compound  symmetry  theory  result
CrAmS3  Pnma  DFT-r2SCAN  volume 18.9 Å³/atom
Mg2Al2Te5  P-3m1  r²SCAN+rVV10  computed minimum direct band gap with spin-orbit coupling 1.04 eV
Sc6Zn2ON  Fm-3m  DFT-r2SCAN  perceptual lightness L* 78; CIE a* -1; b* (CIELAB color) 0.00; C*_ab 1
Sc8CN3S3  R-3m  DFT-r2SCAN  ε″ (interband, 3 eV) 4.1; ε″ (interband, 5 eV) 7.3
Hf4PdPt  P4/mmm  DFT-r2SCAN  computed energy band gap 0.00 eV
NbV14W  Cmmm  DFT-r2SCAN  Nb 4d projected DOS at the Fermi level (states/eV per Nb atom) 0.68; V 3d projected DOS at the Fermi level (states/eV per V atom) 1.03; W 5d projected DOS at the Fermi level (states/eV per W atom) 0.56
Hf2Ni2Sn  Cmmm  DFT-r2SCAN  Hf 5d projected DOS at the Fermi level (states/eV per Hf atom) 0.64; Ni 3d projected DOS at the Fermi level (states/eV per Ni atom) 0.30; Sn 5s projected DOS at the Fermi level (states/eV per Sn atom) 0.038; Sn 5p projected DOS at the Fermi level (states/eV per Sn atom) 0.24
ScHf3Pt2  Pmc21  DFT-r2SCAN  mean atoms-in-molecules (AIM) basin volume for Sc 11.8 Å³; mean atoms-in-molecules (AIM) basin volume for Hf 15.4 Å³; mean atoms-in-molecules (AIM) basin volume for Pt 31.7 Å³
Hf5Rh6Au  Immm  DFT-r2SCAN  shear modulus μ 54.7 GPa; Young's modulus (Y) 150 GPa; transverse contraction ratio 0.37; crystallographic density D_x 14 g/cm³; B 197 GPa; universal elastic anisotropy (A_U) 0.27
ScTiCo2Sb2  Pmn21  DFT-HSE06  magnitude of the largest Co magnetic moment within atomic spheres 1.27 μB; magnitude of the largest Ti magnetic moment within atomic spheres 0.76 μB; magnitude of the largest Sc magnetic moment within atomic spheres 0.14 μB
ScNi4Cd  F-43m  DFT-r2SCAN  average Bader charge of Sc 1.58 e; average Bader charge of Ni -0.42 e; average Bader charge of Cd 0.09 e
Ca4FeSn8  Pmm2  DFT-r2SCAN  electron occupation of the 3d subshell per iron atom 6.8; DOS-weighted average of E − E_F over occupied Fe 3d states -2.68 eV; electron occupation of the 5s subshell per tin atom 1.6; DOS-weighted average of E − E_F over occupied Sn 5s states -7.07 eV; electron occupation of the 5p subshell per tin atom 3.0; DOS-weighted average of E − E_F over occupied Sn 5p states -2.37 eV
NiRh4  Immm  DFT-r2SCAN  density of states at the Fermi energy 1.33 per eV per atom
HfSnAs2  P-6m2  DFT-r2SCAN  DOS at the Fermi level (SOC included) 0.17 per eV per atom
TiVCoAl  F-43m  DFT-r2SCAN  electron band mass 2.40 m0
ZnGeSe2  P3m1  r²SCAN+rVV10  linear pressure coefficient of E_g -10.8 meV/GPa; computed slope of E_g versus the natural logarithm of volume 0.55 eV; computed dE_g^dir/d ln V 1.54 eV; B 51.2 GPa